{"compound": "non-crystalline InGaZnO4 formed by cooling at 3 kelvin per picosecond", "system": "O atom (bonded to 2 In and 2 Zn at 1.97 to 2.30 Å), quenched sample no. 3, free of defects", "method": "r²SCAN with semicore states", "remark": "such values missed their lab check; a learned potential made the glass", "¹⁷O C_Q [MHz]": 2.31}